Computed values

## ZrSnS3Te [P3m1]
LDA results
electronic DOS in a window of about ±0.4 eV centered on the Fermi energy: 0.243 states/eV per atom

## Mn2PdCdSb2 [R3m], in the Mn2NiCdSb2 lattice
PBEsol results
electronic DOS in a window of about ±0.2 eV centered on the Fermi energy: 0.544 states/eV per atom
degree of spin polarisation around EF: -23.24 %
maximum atom-resolved spin moment: 3.607 μ_B

## BaSnTi2O6 [P4/mmm]
SevenNet-l3i5 (machine-learned potential) results
remark: without LO-TO splitting
highest-frequency Γ mode without LO–TO splitting: 658 cm⁻¹

## ordered Al1.5In0.5O3 [R3]
SevenNet-l3i5 (machine-learned potential) results
c44: 94.54 GPa
Voigt-Reuss-Hill Poisson ratio ν_VRH: 0.277
polycrystalline P-wave velocity: 8.294 km s⁻¹
aggregate shear-wave velocity VS: 4.606 km s⁻¹
Debye temperature from elastic wave velocities: 715.3 K

## In5N2As3 [R3m]
r2SCAN+D3(BJ)-ATM results
electronic DOS in a window of about ±0.2 eV centered on the Fermi energy: 0.124 states/eV per atom

## Gd2AuSn4 [P-4m2]
PBEsol results
unit cell dimension a: 4.456 Å
unit cell dimension c: 8.987 Å
calculated density: 9.176 g/cm^3
nearest-neighbor distance averaged over all atoms: 2.947 Å
d_min(Gd–first shell): 2.987 Å
largest Gd–ligand distance in the first coordination shell: 3.657 Å

## Ta3AlC2 [P6_3/mmc], +1.2% biaxial strain parallel to (0001)
MACE-MPA-0 (machine-learned potential) results
ΔE vs. the undeformed cell: 5.370 meV/atom
⟨σ∥⟩ (tension positive): 5.366 GPa

## antifluorite Li2S [Fm-3m]
PBEsol results
calculated band gap: 3.21 eV

## PdNiAg2 [Pmmm], +1.6% biaxial strain in the (010) plane, other dimensions held
PBE results
nearest-neighbor distance averaged over all atoms: 2.779 Å
d_min(Ag–first shell): 2.743 Å
largest Ag–ligand distance in the first coordination shell: 2.939 Å

## ordered Si0.5Ge0.5 [P6_3/mmc]
PET-OMat-S (machine-learned potential) results
Voigt–Reuss–Hill shear modulus: 14.36 GPa
Hill-averaged Young's modulus: 39.83 GPa
energy relative to the Pm phase: 363.4 meV/atom
Voigt-Reuss-Hill Poisson ratio ν_VRH: 0.387
polycrystalline P-wave velocity: 4.144 km s⁻¹
aggregate shear-wave velocity VS: 1.778 km s⁻¹

## CrFeGa2 [P4/mmm], +2.4% uniaxial strain along [110], other dimensions held
PBE results
electronic DOS in a window of about ±0.4 eV centered on the Fermi energy: 0.741 states/eV per atom
maximum atom-resolved spin moment: 2.806 μ_B
ΔE vs. the undeformed cell: 4.860 meV/atom
uniaxial stress (tension positive): 4.973 GPa

## CoPtCu [P3m1], +4.5% biaxial strain parallel to (0001)
PET-OMat-S (machine-learned potential) results
ΔE vs. the undeformed cell: 52.68 meV/atom
⟨σ∥⟩ (tension positive): 12.73 GPa

## ordered Ba0.5Sr0.5HfO3 [Fm-3m]
PBE results
calculated lowest direct bandgap: 3.678 eV

## ordered Ta0.75Nb0.25C [Pm-3m]
MACE-MPA-0 (machine-learned potential) results
Voigt–Reuss–Hill shear modulus: 208.0 GPa
Hill-averaged Young's modulus: 526.6 GPa
c11: 733.4 GPa
c12: 195.3 GPa
c44: 175.0 GPa
Voigt-Reuss-Hill Poisson ratio ν_VRH: 0.266

## Sn2Ge5C [R3m]
PET-OMat-S (machine-learned potential) results
bulk modulus B: 59 GPa

## GeSiN2O [P2_1], +0.75% biaxial strain parallel to (100)
HSEsol results
calculated lowest direct bandgap: 5.065 eV

## Nb3V2N5 [R-3m]
PET-OMat-S (machine-learned potential) results
Voigt–Reuss–Hill shear modulus: 101.2 GPa
Hill-averaged Young's modulus: 270.4 GPa
c11: 402.1 GPa
c12: 185.0 GPa
c13: 237.9 GPa
c33: 355.0 GPa

## ordered AlP0.25As0.75 [P-43m], uniaxial [001] strain of -1%
HSE06@PBE results
calculated lowest direct bandgap: 1.926 eV

## ordered Mg0.2Cd0.4Zn0.4Te [Imm2], -2% biaxial strain parallel to (001)
LDA results
calculated band gap: 1.06 eV

## Zn3S2Se [P3m1], -3% biaxial strain parallel to (0001)
PBEsol results
unit cell dimension a: 3.733 Å
unit cell dimension c: 19.28 Å
calculated density: 4.842 g/cm^3
nearest-neighbor distance averaged over all atoms: 2.312 Å
d_min(S–first shell): 2.296 Å
largest S–ligand distance in the first coordination shell: 2.311 Å

## TaRuC2 [P-6]
PBEsol results
formation energy per atom: 0.40 eV per atom

## HNiS2 [Cmcm], in the HFeS2 lattice
PBEsol results
electronic DOS in a window of about ±0.2 eV centered on the Fermi energy: 0.390 states/eV per atom

## GeC [P6_3/mmc]
GFN1-xTB (tight binding) results
remark: doubtful: it relaxed to a cell whose proportions differ from the given one's by over 8%
hole effective mass mh* harmonically averaged over directions: 0.710 m0

## rock-salt ZrN [Fm-3m]
PBE results
Debye temperature from elastic wave velocities: 658.2 K
measured: Debye temperature = 515 K (B1, calorimetric, computed per mole of metal atoms only, low-temperature specific heat)